Computed values

According to r²SCAN, AgSbO3 (space group Fd-3m) has a B_0 of 149 GPa. At the r²SCAN level, GdCoH₆ (space group R3̄m) shows a B_0 of 84 GPa.